Computed values

BEEF-vdW predicts that Ga substituting for In in Np2Pd2In in P4/mbm (1 in 6) (remark: not the ground state; doubtful: it includes the strain energy of another functional's geometry) has a substitution energy E$_{sub}$ of -0.6 eV.